| Formula | Space group | System | Method | Remark | Result |
|---|---|---|---|---|---|
| β-gallium(III) oxide | C2/m | complex of Mg at the Ga position and Fe at the Ga position, charge -1, spin 5/2, on the Ga site with 6 O at a mean 2.00 Å and the Ga site with 6 O at a mean 2.00 Å, about C1 symmetry | DFT-HSE06 | - | N↑ − N↓ summed over all Fe atoms 4.30 electrons; N↑ − N↓ summed over all Ga atoms 0.04 electrons; N↑ − N↓ summed over all Mg atoms 0.00 electrons; N↑ − N↓ summed over all O atoms 0.67 electrons |
| zinc-blende Si₀.₅Ge₀.₅ | - | Fe at the Si position, an ordered alloy, charge 0, spin 2, about C3v symmetry | PBEsol on HSE06 geometries | not a gapped ground state in this method | N↑ − N↓ summed over all Fe atoms 3.26 electrons; N↑ − N↓ summed over all Ge atoms 0.40 electrons; N↑ − N↓ summed over all Si atoms 0.34 electrons |
| GaN (gallium nitride) | - | complex of Li at the Ga position and Fe at the Ga position, charge -2, spin 5/2, about Cs symmetry | r2SCAN on HSE06 geometries | - | N↑ − N↓ summed over all Fe atoms 3.97 electrons; N↑ − N↓ summed over all Ga atoms 0.13 electrons; N↑ − N↓ summed over all Li atoms 0.01 electrons; N↑ − N↓ summed over all N atoms 0.89 electrons |